{"formula": "Ga segregated at the Σ5 (310)[001] symmetric tilt grain boundary in fcc Ag", "case": "replacing silver 1.8 Å from the grain-boundary plane, one solute atom for every 1.07 nm²", "xc": "r²SCAN", "remark": "this method missed its lab check", "segregation energy from a substitutional site in bulk Ag (negative if bound) [eV]": -0.05}